First-principles data

Ag2TeSe2 (space group C2/m); r2SCAN+rVV10; modulus of rigidity 10 GPa; elastic modulus 29 GPa
Sn$_{3}$S$_{4}$ (space group No. 12); r2SCAN+rVV10; calculated density 4.74 g/cm³; formation energy with respect to competing phases 90 meV atom⁻¹; cohesive energy 3.65 eV/atom
Sc2PbS (space group R-3m); Eliashberg theory (on r2SCAN's linear response, with PBEsol's spin-orbit correction); r2SCAN superconducting coherence length in the clean limit, including any spin-orbit correction 32 nm; λ$_{ep}$⟨(ħω)²⟩ in r²SCAN, including any correction for spin–orbit coupling 342 meV²; α²F-weighted log-average phonon energy from r2SCAN, including any correction for SOC 11.6 meV
orthorhombic lutetium tungstate; r2SCANh; calculated smallest valence-to-conduction band separation at the same k-point 6.09 eV; calculated density 5.30 g/cm³; formation energy with respect to competing phases -8 meV atom⁻¹
NiSi3P4 (space group I-42m); r2SCAN; largest principal value of the r2SCAN BTE lattice thermal conductivity tensor at 300 K 48.62 W m-1 K-1
melilite-type Er$_{2}$Be$_{2}$SiO$_{7}$; r2SCANh (remark: 4f moments left out); total magnetic moment per atom 0.00 Bohr magnetons per atom
rock-salt LaP (space group Fm-3m); r2SCAN; total magnetic moment per atom 0.00 Bohr magnetons per atom
CaGa$_{2}$P$_{2}$ (space group No. 194); Boltzmann equation in r2SCAN; wave-like tunneling fraction of the lattice thermal conductivity at 300 K from the Boltzmann transport equation with r2SCAN 2.25 %; anisotropy factor κ$_{lat}$(max)/κ$_{lat}$(min) at T = 300 K from the BTE with the r2SCAN meta-GGA 1.38; κ$_{lat}$ along the lowest-conductivity axis (T = 300 K, BTE, r²SCAN) 7.80 W m-1 K-1; mean fractional phonon linewidth at T = 300 K from r²SCAN Boltzmann transport calculations 0.87 %; average κ$_{L}$ (r2SCAN, 300 K) 9.8 W m-1 K-1